Simulation summary

When ZrGeO4 (Cmmm) (-1.5% biaxial strain in the (010) plane) is calculated with GGA-PBEsol, the theoretical lowest direct band-gap energy E_dir is 1.537 eV.